First-principles data

initially bare Mo(110), after adsorbing 7.2 F per nm², 0.84 nm² cell
functional: rev-vdW-DF2//r2SCAN+rVV10
remark: r2SCAN+rVV10 missed its lab check on level shifts
work function: 5.07 eV
change in work function from the unmodified surface: 0.29 eV

ruthenium monoaluminide (Pm-3m), freestanding (111) thin film (t = 1.12 nm), 13 atomic layers thick, Al-terminated top and bottom, top side covered with 6.5 ordered H adatoms per nm²
functional: PBEsol on rescaled r2SCAN geometries
remark: this method missed its lab check on elements' work functions
work function (mean of the top and bottom faces): 4.57 eV

copper (Fm-3m), freestanding (100) thin film (t = 5.01 nm), 28 ML thick
functional: r²SCAN
remark: this method missed its lab check on elements' work functions
work function: 4.53 eV

adlayer of dmbd on Ru(10-15), 1.69 nm² cell, dmbd: 2,3-dimethylbutadiene
functional: rev-vdW-DF2
work function (2.4 per nm²): 3.76 eV
mean Bader charge per adsorbate (2.4 per nm²): -0.41 e
work function (3.0 per nm²): 3.34 eV
mean Bader charge per adsorbate (3.0 per nm²): -0.52 e

nickel monoaluminide (Pm-3m), isolated [111] wire in vacuum, 0.42 nm in diameter,, Al3Ni3 per period, 6 atoms in total
functional: PBEsol on rescaled r2SCAN geometries
remark: this method missed its lab check on elements' work functions
work function: 4.20 eV

TiN (Fm-3m), free-standing 0.61 nm thick (111) film, 5 atomic layers, both faces Ti-terminated
functional: RPBE on rescaled r2SCAN geometries
remark: this method missed its lab check on elements' work functions
work function: 4.31 eV